Computed values

crystal & space group & case & method & result \\
\hline
MgZn2P2 & P-3m1 & - & DFT-r2SCAN & ion-clamped dielectric constant 10.60; frequency of the lowest-lying optic mode at the zone centre 99 cm⁻¹; maximum phonon frequency ω$_{max}$ at Γ (with NAC) 344 cm⁻¹; average frequency of the IR-active modes 194 cm⁻¹ \\
(10$\bar{2}$)-oriented O$_5$SbTa surface & C2/c & - & r²SCAN+rVV10 & surface energy γ 1.21 J/m2 \\
(100)-oriented Ni$_4$P$_4$Ti$_3$ surface & Pm & no spin & DFT-r2SCAN & surface energy γ 1.71 J/m2 \\
HgI$_7$ & P$\bar{1}$ & - & r²SCAN+rVV10 & ρ 5.56 g/cc; cohesive energy per atom 1.43 eV atom⁻¹; density of states at the Fermi level 0.28 per eV per atom \\
MgHgZn2S4 & I-42m & - & DFT-r2SCAN & formation enthalpy -0.94 eV atom⁻¹ \\
AgMg2AlTe4 & I-42m & - & a thermal average over PBEsol's bands (fitted to HSE06's) & HSE06 conductivity effective mass of electrons 0.180 m_0 \\
BeS$_2$Zn & I$\bar{4}$2d & - & Boltzmann equation in r²SCAN & ratio of coherence conductivity κ$_c$ to total lattice thermal conductivity κ$_L$ at 300 K (BTE with the r2SCAN functional) 1.00 %; highest-to-lowest directional ratio of lattice thermal conductivity κ$_l$ at 300 K obtained by solving the BTE with r2SCAN force constants 1.02; smallest principal value of the lattice thermal conductivity tensor at 300 K from the Boltzmann transport equation with r²SCAN 20.95 W/m-K; r2SCAN BTE mode-averaged phonon linewidth normalized by frequency at 300 K 0.60 %; lattice thermal conductivity (κ$_{xx}$ + κ$_{yy}$ + κ$_{zz}$)/3 at 300 K in r2SCAN 21.16 W/m-K \\
(014)-oriented BaCdO$_2$ surface & Pnma & - & DFT-r2SCAN & surface energy γ 0.88 J/m2 \\
LiSn2Te3 & Immm & (101) surface & r²SCAN+rVV10 & surface energy γ 0.40 J/m2 \\
Cu$_2$Se$_2$SnTe$_2$Zn & C2 & - & DFT-HSE06 & formation enthalpy -0.43 eV atom⁻¹ \\
(001)-oriented AsKMg surface & P4/nmm & - & DFT-r2SCAN & E$_{vac}$ − E$_{VBM}$ 2.08 eV \\
Sb3TeSe3 & I-43m & - & r²SCAN+rVV10 & average volume per atom 29.2 Å³/atom \\